First-principles data

AlInN<sub>6</sub>Sc<sub>4</sub> (#10), Ga<sub>Al</sub> defect, 1 in 4 by hybrid DFT (HSE06) (remark: doubtful: it includes the strain energy of another functional's geometry) → energy of substitution 2.08 eV
Cd<sub>3</sub>STe<sub>2</sub> (#156), neutral V<sub>Cd</sub> defect (site 6 of 6), 48-atom cell, from the pure elements by DFT (r2SCAN) → defect formation enthalpy ΔH<sub>f</sub> 3.16 eV
NiO<sub>6</sub>PtSr<sub>3</sub> (#167), neutral Pt<sub>i</sub> defect, 44-atom cell, from the pure elements by hybrid DFT (HSE06) (remark: doubtful: it includes the strain energy of another functional's geometry) → defect formation enthalpy ΔH<sub>f</sub> 3.42 eV
Al<sub>2</sub>LaPd<sub>4</sub>Y (#187) by hybrid DFT (HSE06) → DOS near E<sub>F</sub> (about ±0.4 eV) 0.417 states/eV per atom